DFT results

We ran PET-OMat-S (machine-learned potential) on Pt$_{6}$Zn$_{2}$N (Fm$\bar{3}$m) and found that its bulk modulus is 202 GPa.
We ran DFT-PBEsol on YGaN$_{2}$ (I$\bar{4}$2d) and found that its static permittivity is 20.7.
When SrInAlGe$_{2}$ (P3m1) is calculated with hybrid DFT (HSE06), the density of states within about 0.2 eV of the Fermi level is 0.054 states/eV per atom, the shear modulus (Hill average) is 33.13 GPa, the Young's modulus (Hill average) is 82.11 GPa, the elastic constant C11 is 114.3 GPa, the elastic constant C12 is 31.51 GPa and the elastic constant C13 is 25.03 GPa.
We ran rMS-RPBEl on YRuPO (P4/nmm) (remark: doubtful: it includes the strain energy of another functional's geometry) and found that its energy of formation is -1.99 eV/atom.
When In3GaAlN5 (R3m) (-3% biaxial strain in the (10-10) plane) is calculated with GW (G₀W₀@HSE06), the computed band gap is 1.34 eV.
When GaNbO$_{4}$ (gallium niobate) (C2/m) (-0.75% biaxial strain in the (001) plane) is calculated with PET-MAD-S 1.6 (machine-learned potential), the energy relative to the unstrained cell is 1.523 meV/atom and the mean in-plane stress, positive in tension is -2.621 GPa.
We ran DFT-PBEsol on Sn$_{2}$Pb$_{9}$Si (P3m1) and found that its density of states within about 0.4 eV of the Fermi level is 0.256 states/eV per atom, its shear modulus (Hill average) is 11.49 GPa, its Young's modulus (Hill average) is 30.91 GPa, its elastic constant C11 is 50.36 GPa, its elastic constant C12 is 29.03 GPa and its elastic constant C13 is 20.94 GPa.
We ran LMBJ on BeHgCdS$_{3}$ (Imm2) and found that its hole mass (harmonic mean over directions) is 0.555 m_e.
We ran hybrid DFT (HSE06) on TaNbCo6 (Fm-3m) (remark: without LO-TO splitting) and found that its top optical phonon is 316 cm-1.
When CaMg$_{2}$CdO$_{4}$ (Cmmm) (-1.5% biaxial strain in the (001) plane) is calculated with DFT (r2SCAN), the energy relative to the unstrained cell is 4.816 meV/atom and the mean in-plane stress, positive in tension is -4.491 GPa.
When ordered In$_{0.25}$Ga$_{0.75}$P$_{0.75}$Sb$_{0.25}$ (Pm) (+2.25% shear strain between [010] and [100]) is calculated with MACE-MPA-0 (machine-learned potential), the energy relative to the unstrained cell is 1.251 meV/atom and the shear stress is 0.726 GPa.
We ran DFT (LDA) on ordered InP$_{0.8}$As$_{0.2}$ (I$\bar{4}$m2) and found that its elastic constant C13 is 54.20 GPa, its elastic constant C33 is 96.75 GPa, its elastic constant C44 is 43.25 GPa, its Poisson's ratio (Hill average) is 0.294, its Vickers hardness (empirical estimate) is 4.939 GPa and its longitudinal speed of sound in a polycrystal is 4.712 km/s.
When Mg$_{2}$Cu$_{3}$As (R$\bar{3}$m) is calculated with hybrid DFT (HSE06), the computed band gap is 0.00 eV.
When Ti$_{3}$NbPd$_{2}$ (P4/mmm) is calculated with DFT (LDA), the computed band gap is 0.00 eV.
We ran DFT (LDA) on NbOsSb (F$\bar{4}$3m) and found that its computed band gap is 0.19 eV.
We ran HISS on ordered AlP$_{0.5}$As$_{0.5}$ (P3m1) and found that its volume is 21.5 Å³/atom.